{"compound": "HCl on a Si(100)-(2×1) slab whose dimer atoms each carry one H", "system": "non-dissociative adsorption, θ = 0.85 nm⁻²", "method": "RPA@PBEsol//r²SCAN+rVV10", "remark": "not checked against measurements", "adsorption energy, negative when adsorption is favourable [eV]": -0.11}
{"compound": "SiMe2(NMe2)2 adsorbed on amorphous SiO2 with 4.1 Si-CH3 per nm²", "system": "coverage 0.69 per nm², intact", "method": "ωB97M-V//r²SCAN+rVV10", "remark": "not checked against measurements; one small patch, and a learned potential made the glass", "adsorption energy, negative when adsorption is favourable [eV]": -0.72}
{"compound": "Ga2Cl6 on the hydroxylated (0001) face of alpha-phase Al2O3 bearing 15.3 bridging OH nm⁻²", "system": "non-dissociative adsorption, θ = 0.73 nm⁻²", "method": "r²SCAN+rVV10", "remark": "not checked against measurements; partly dissociated, with a bond stretched by over 18%; at best metastable, as a reacted form is lower in r2SCAN+rVV10", "adsorption energy, negative when adsorption is favourable [eV]": -2.59}
{"compound": "Al(CH3CH(CH2)CH3)2F adsorbed on the Al/Co-terminated CoAl(110) surface", "method": "RPBE//rev-vdW-DF2", "remark": "the same calculation in rev-vdW-DF2 missed its lab check; some starts fell apart, so it may be short-lived", "surface binding energy of the adsorbate, E_b (negative if bound) [eV]": -0.15, "formation energy relative to Al(s), CH4(g), HF(g) and H2(g) [eV]": 4.89}
{"compound": "SiH3(NiPr2) adsorbed on hydroxylated monoclinic HfO2(-111), with 2.3 terminal OH, 2.3 bridging OH and 2.3 H2O per nm²", "system": "coverage 0.76 per nm², intact", "method": "r²SCAN+rVV10", "remark": "not checked against measurements", "adsorption energy, negative when adsorption is favourable [eV]": -0.80}